Calculated properties

We ran r2SCAN on ordered Cd0.5Zn0.5S [I-42d, #122] and found that its average volume per atom is 22.3 Å³ per atom.